Simulation summary

We ran transition-state theory on rev-vdW-DF2//r2SCAN+rVV10 on the reaction Mo(NtBu)2(NMe2)2 → Mo(NtBu)2(NMe2)* + NMe2* (Mo(NtBu)2(NMe2)2 = bis(tert-butylimido)bis(dimethylamido)molybdenum) on a-TiO2 with a surface OH coverage of 4.1 per nm² (A = 1.46 nm², P = 10 Pa) (remark: this method missed its lab check on sticking probabilities; a higher saddle may lie on the way; a lower path may exist; one patch of a glass that a learned potential made; the saddle covers only part of the step; the saddle may be that of another motion; with estimated vibrations) and found that its log10 of the rate constant of the reaction from the adsorbed state in s⁻¹ (250 °C) is 12.0.
We ran B2GP-PLYP-D3(BJ)//ωB97X-D3(BJ) on the gas-phase ion-pair formation e⁻ + GaMe2(Me-amd) → GaMe2⁺ + Me-amd⁻ + e⁻ (Me-amd: N,N'-dimethylacetamidinato) (remark: not checked against measurements) and found that its thermochemical threshold energy at 0 K is 8.45 eV.
When the reaction O-H* + SiH2I2 → O-SiH2I* + HI (first ligand exchange) on OH-terminated amorphous SiO2 (4.1 OH/nm²) (1.45 nm² surface cell) is calculated with transition-state theory on ωB97M-V//r2SCAN+rVV10 with a CCSD(T) cluster correction (remark: r2SCAN+rVV10 missed its lab check on barriers; one patch of a glass that a learned potential made), the log10 of the rate of crossing the barrier in s⁻¹ (from the gas at 1 Torr, per free site, 100 °C) is -5.3, the log10 of the rate of crossing the barrier in s⁻¹ (from the gas at 1 Torr, per free site, 200 °C) is -4.2, the log10 of the rate of crossing the barrier in s⁻¹ (from the gas at 1 Torr, per free site, 300 °C) is -3.6, the log10 of the rate of crossing the barrier in s⁻¹ (from the gas at 1 Torr, per free site, 400 °C) is -3.1, the log10 of the rate constant of crossing the barrier in s⁻¹ (from the adsorbed state, 100 °C) is -2.2 and the log10 of the rate constant of crossing the barrier in s⁻¹ (from the adsorbed state, 200 °C) is 0.7.
When the gas-phase dissociation InH(NEtMe) → In(NEtMe) + H is calculated with CCSD(T)//ωB97X-D3(BJ) (remark: not checked against measurements), the bond dissociation energy at 0 K is 1.02 eV.
We ran harmonic transition-state theory on optB88-vdW//rev-vdW-DF2 on the dissociation of adsorbed SiN into adsorbed N and Si on the Al-terminated γ-TiAl(110) surface (remark: the same calculation in rev-vdW-DF2 missed its lab check on barriers) and found that its log10 of the forward rate constant in s⁻¹ (200 °C) is 10.0, its log10 of the forward rate constant in s⁻¹ (300 °C) is 10.5, its log10 of the forward rate constant in s⁻¹ (400 °C) is 10.9 and its log10 of the backward rate constant in s⁻¹ (300 °C, per site at unit coverages) is 9.4.
We ran r2SCAN ΔSCF on F incorporated on the O sublattice in monoclinic ZrO2 [P21/c, monoclinic] (charge +1, on the O site with 3 Zr at 2.05 to 2.16 Å, atom: Zr with 6 O at 2.05 to 2.24 Å and 1 F at 2.20 Å, 2.2 Å from the defect) (remark: such values missed their lab check, which had only other elements) and found that its core-level Zr 3d binding-energy shift (relative to the perfect crystal) is 0.48 eV, its initial-state part of the Zr 3d shift (relative to the perfect crystal) is 0.45 eV and its final-state (screening) part of the Zr 3d shift (relative to the perfect crystal) is 0.03 eV.
We ran r2SCAN+rVV10 on Hf(NMe2)4 adsorbed on fluorinated β-Ga2O3(010), with 2.9 terminal F and 8.7 bridging F per nm² (not dissociated, surface concentration 0.73E14 cm-2) (remark: the surface is metastable, as it has a lower form; a bond of the surface opens) and found that its shortest bond from adsorbate Hf to surface F is 2.14 Å, its shortest bond from adsorbate N to surface Ga is 2.00 Å, its largest change in Hf-N bond length on adsorption is 0.213 Å, its largest change in C-N bond length on adsorption is 0.046 Å and its largest change in C-H bond length on adsorption is -0.013 Å.
We ran r2SCAN+rVV10 on Cu adsorbed on free-standing monolayer 1T-PtSe2 (remark: not checked against measurements) and found that its binding energy of the free neutral atom to the sheet (positive if bound) is 2.23 eV.